First-principles data

compound, case, theory, remark, quadrupole coupling C_Q of ¹⁷O [MHz]
glassy InGaZnO₄, "O atom (bonded to 1 In, 1 Ga and 2 Zn; 2.86 Å from the defect) at an O vacancy (charge 0; the missing O was bonded to 1 In and 2 Ga; nearest metals Ga at 1.9 Å, In at 2.2 Å, Ga at 3.0 Å, In at 3.0 Å and Zn at 3.5 Å)", LAK on r2SCAN geometries, such values missed their lab check; a learned potential made the glass; includes a lasting rearrangement of the glass, -3.22